{"compound": "Na4P2Ra", "space_group": "R-3m", "system": "-3% uniaxial strain along [1-100]", "method": "HSE06", "mean ε_trans [%]": 0.762}
{"compound": "AlIrRuZr", "space_group": "F-43m", "method": "PET-OMat-S (machine-learned potential)", "volume per atom [Å3/atom]": 15.7}
{"compound": "RhTa", "space_group": "Pnma", "method": "PBEsol", "density of states within about 0.2 eV of the Fermi energy [states/eV per atom]": 0.586, "Hill shear modulus [GPa]": 81.48, "Hill Young's modulus E_H [GPa]": 219.7, "Poisson's ratio (Hill)": 0.348, "v_L (polycrystal) [km s⁻¹]": 4.819, "aggregate shear-wave velocity V_S [km s⁻¹]": 2.324}
{"compound": "C2N3Ta4V", "space_group": "P3m1", "method": "PBEsol", "density of states within about 0.2 eV of the Fermi energy [states/eV per atom]": 0.481, "Hill shear modulus [GPa]": 215.3, "Hill Young's modulus E_H [GPa]": 530.8, "c11 [GPa]": 611.0, "c12 [GPa]": 197.3, "c13 [GPa]": 132.8}